Within r2SCAN+rVV10, a full inhibitor layer of butanethiol (bound by BuSH → C4H9S* + ½ H2) on pristine Ru(10-10) (0.92 nm² supercell, coverage of 6.5 molecules/nm²) (remark: its electronic state is in doubt) is found to have a mean d_S-Ru at the adsorbate-surface interface of 2.38 Å, a mean Bader charge summed over the atoms of a molecule's largest adsorbed fragment of -0.32 e and a shift in the slab cell's dipole moment on inhibitor coverage, relative to the uninhibited surface (positive end towards vacuum counted as positive) of 1.08 e Å.